Computed values

When tetragonal BaMg2AgSi (I4mm) is calculated with SOGGA, the ΔHf is -0.29 eV per atom.
When trigonal SrCdS2O8 (P-3m1) is calculated with PBEsol+D3(BJ) (remark: doubtful: it includes the strain energy of another functional's geometry), the ΔHf is -1.89 eV per atom.
When rhombohedral MgZr2N (R-3m) is calculated with MS-PBEl (remark: doubtful: it includes the strain energy of another functional's geometry), the ΔHf is -0.87 eV per atom.
We ran optB88-vdW on triclinic LiAgCdSiSe3Te (P1) (remark: doubtful: it includes the strain energy of another functional's geometry) and found that its ΔHf is -0.51 eV per atom.
We ran r2SCAN+rVV10 on monoclinic SrCd2PbTeSe3 (Pm) (remark: doubtful: it includes the strain energy of another functional's geometry) and found that its ΔHf is -0.99 eV per atom.
When TiTa2Nb3N6 (P3m1) is calculated with PET-OMat-S (machine-learned potential), the ΔHf is -1.24 eV per atom.
We ran PET-OMat-S (machine-learned potential) on tetragonal Sc3Si2 (P4/mbm) and found that its ΔHf is -0.73 eV per atom.
We ran DFT-r2SCAN on tetragonal Ag5Sn2 (P4/mmm) and found that its ΔHf is 0.10 eV per atom.
We ran PBEsol+D3(BJ) on trigonal MgHg5S2Te4 (P3m1) (remark: doubtful: it includes the strain energy of another functional's geometry) and found that its ΔHf is -0.17 eV per atom.
When orthorhombic Mo2SiC (Imm2) is calculated with DFT-PBEsol, the ΔHf is -0.01 eV per atom.
When FrTl2TaO4 (I-42m) is calculated with DFT-r2SCAN, the ΔHf is -1.94 eV per atom.
When tetragonal Ca2RuN2 (I4/mmm) is calculated with DFT (LDA), the ΔHf is -0.80 eV per atom.
When Na2SnF6 (P-31m) is calculated with rMS-RPBEl, the ΔHf is -2.55 eV per atom.
We ran DFT-r2SCAN on hexagonal Y3RuAl3Sn2 (P-62m) and found that its ΔHf is -0.76 eV per atom.
We ran DFT-r2SCAN on triclinic Zn2SiSeS3 (P1) and found that its ΔHf is -0.83 eV per atom.
We ran DFT (LDA) on monoclinic LaScInN3 (P2/m) (remark: doubtful: it includes the strain energy of another functional's geometry) and found that its ΔHf is -1.13 eV per atom.